Within DFT-LDA, CdHgZn2S4 in I-4 is found to have a frequency of the lowest Γ-point optical mode (negative values denote imaginary frequencies) of 48.73 1/cm. Within TM, Heusler FeCo2Sn in Fm-3m is found to have a D(E) averaged from about 0.2 eV below to about 0.2 eV above E_F of 0.824 states/eV per atom, a Fermi velocity averaged over the Fermi surface of 2.703 10⁵ m/s, a spin polarization near the Fermi level of -61.62 % and a largest atomic spin magnetic moment of 3.004 μB. Within r2SCAN meta-GGA, trigonal Ba2CdF6 in P-3m1 (remark: doubtful) is found to have a hole conductivity effective mass (directional harmonic mean) of 2.360 m_e. Within PET-OMAD-S+D3(BJ) (machine-learned potential), trigonal ordered K0.5Li0.5BeP in P-3m1 is found to have a bulk modulus B of 56 GPa. Within SevenNet-0 (machine-learned potential), cubic ordered W3Ge0.5Si0.5 in Pm-3 is found to have a frequency of the lowest Γ-point optical mode (negative values denote imaginary frequencies) of 67.34 1/cm. trigonal ordered In0.75Al0.25P0.5Sb0.5 in P3m1 was studied in DFT-LDA, where its computed band-gap energy equals 0.00 eV. Within MS2, zincblende Si0.5Ge0.5 in F-43m (+2.4% (110) biaxial strain, out-of-plane dimension fixed) is found to have a strain energy per atom of 16.51 meV atom⁻¹ and an average in-plane stress (tensile positive) of 4.849 GPa. Within HSE06 hybrid DFT, TiMnGa2 in P4/mmm (remark: doubtful: the cells may be in different spin or electronic states, so their differences needn't come from the stated change) is found to have a D(E) averaged from about 0.4 eV below to about 0.4 eV above E_F of 0.359 states/eV per atom, a spin polarization near the Fermi level of -6.33 % and a frequency of the highest optical mode at Γ in the computed cell of 304.8 1/cm. Within GFN1-xTB (tight binding), orthorhombic Ge2Sn in Imm2 is found to have an atomic volume of 26.7 Å³ per atom. Within HSE06+BSE, monoclinic Rb4HClBr2 in P2/m (-3% strain along the [001] axis, no transverse cell relaxation) is found to have an E_B of the lowest-lying direct exciton of 1.407 eV, a first bright exciton energy E_X of 3.393 eV and an index of refraction at 589 nm (excitons included) of 1.844. Within HSE06 hybrid DFT, cubic ScAg2Zn in Fm-3m is found to have a frequency of the lowest Γ-point optical mode (negative values denote imaginary frequencies) of 91.01 1/cm. HfRuP in P-62m was studied in r²SCAN+rVV10 (remark: doubtful: the average over energy may be far from the value at the Fermi level itself, and can even change the other way), where its D(E) averaged from about 0.2 eV below to about 0.2 eV above E_F equals 0.570 states/eV per atom. orthorhombic Co2C in Pnnm (biaxially strained by -0.75% in the (001) plane) was studied in r2SCAN meta-GGA, where its maximum first-shell bond length around carbon equals 1.885 Å and its perpendicular strain ε_⊥ along the (001) normal equals 0.669 %. Within PET-MAD-S 1.6 (machine-learned potential), tetragonal ZrCu5Sb in P4/mmm (remark: doubtful: it relaxed to a cell whose proportions differ from the given one's by over 8%) is found to have an E_form of 0.14 eV/atom. When MgTiO3 (R-3) is measured, the band gap is 3.7 eV (geikielite). Within r2SCAN meta-GGA, ilmenite-type MgTiO3 is found to have a computed lowest direct bandgap of 4.075 eV. Within PET-OMAD-S (machine-learned potential), Nb2RuZn in P4/mmm is found to have a frequency of the highest optical mode at Γ in the computed cell of 224.1 1/cm.